{"formula": "tetragonal (P42/nmc) HfO2 with Ta on 12.5% of the cation sites and compensating vacancies on 3.12% of the cation sites", "case": "stress-free, one quasi-random Hf27Ta4O64 cell", "xc": "r²SCAN+rVV10", "remark": "the tetragonal cell is distorted, and is tetragonal only on average", "mass density ρ [g/cm^3]": 10.332, "effective polar optical phonon frequency [cm-1]": 217}
{"formula": "(Zn, Si)-codoped w-AlN with Zn on 8.33% and Si on 8.33% of cation sites", "case": "(0001) film at -1% biaxial strain, one quasi-random Al40Zn4Si4N48 cell", "xc": "r²SCAN+rVV10", "mass density ρ [g/cm^3]": 3.593, "effective polar phonon frequency perpendicular to c [cm-1]": 674, "effective frequency of polar phonons polarised along c [cm-1]": 622}